DFT results

Within HSE06 hybrid DFT, orthorhombic MgO₃Se in No. 62 is found to have a theoretical bandgap of 5.68 eV.